DFT results

formula	symmetry	functional	remark	energy per atom referenced to the P3121 structure [meV atom⁻¹]
rutile-type ZrO2	-	TPSS	doubtful: it includes the strain energy of another functional's geometry	-240.4
stishovite (SiO2)	P42/mnm	rSCAN	doubtful: it includes the strain energy of another functional's geometry	125.2